Simulation summary

O2 S1 W1 [#123] was studied in PET-OMAD-S (machine-learned potential) (remark: doubtful: the cell and its end members may not have kept one structure), where its mixing energy relative to WO₃ and WS₃ in the Pm3̄m structure equals 4.297 meV per atom.